First-principles data

At the GW (G0W0 from PBE) level, diamond (C) shows a computed direct band gap of 7.379 eV. Measurements on it find a smallest direct gap of 7.4 eV (diamond, 298 K).
At the GGA-PBEsol level, CHfN2Ti2 [P3m1] shows a bulk resistivity at room temperature of 20.9 uOhm cm.
At the GGA-PBE level, AgPb3 [Pm-3m] (remark: doubtful: it includes the strain energy of another functional's geometry) shows an alloy formation energy referenced to the Fm-3m phases of lead and silver of 86.17 meV atom⁻¹.
At the GGA-PBEsol level, B3 OZn shows a Voigt–Reuss–Hill shear modulus of 38.85 GPa, an E_VRH of 107.1 GPa, an elastic stiffness constant C11 of 171.9 GPa, an elastic stiffness constant C12 of 134.4 GPa and an elastic stiffness constant C44 of 62.99 GPa. Experiment gives OZn (P63mc) a Young's modulus of 119 GPa (ceramic, 298 K, 0.5% porosity). Experiment gives OZn (zincite, P63mc) a shear modulus of 46.8 GPa (298 K, isotropic average).